Simulation summary

Crystal; Case; Functional; Remark; γ_surf (mean of both faces, relative to the equally strained crystal) [J/m^2]; Energy with respect to strain-free monoclinic bulk (P21/c) [meV per cation]
unsupported (010) nanosheet comprising 6 cationic layers of orthorhombic Pca21-Hf0.5Zr0.5O2; polar c axis, alternating Hf and Zr planes, under +3% biaxial strain, clean surfaces; one-shot HSE06 on r2SCAN+rVV10 orbitals and geometries; "not checked against measurements; it may have no barrier to the lower form; only metastable"; 1.70; 629.3